Computed values

Sr5Sb2PO12 (space group P-1) by PBEsol (remark: doubtful: the cell and its end members may not have kept one structure) -> ΔE_mix vs. P-1 Sr5Sb3O12 and P-1 Sr5P3O12 79.41 meV/atom